{"compound": "MgO", "space_group": "Fm-3m", "system": "Pt on Mg's site, charge +1, spin 1/2, about D4h symmetry, nucleus: Mg with 6 O at 2.07 to 2.18 Å, 4.24 Å from the atom with the most spin, mean of 4 alike", "method": "PBEsol on HSE06 geometries", "²⁵Mg quadrupolar coupling constant CQ [MHz]": 4.36, "spin density integrated over the atom's Voronoi cell [electrons]": 0.001}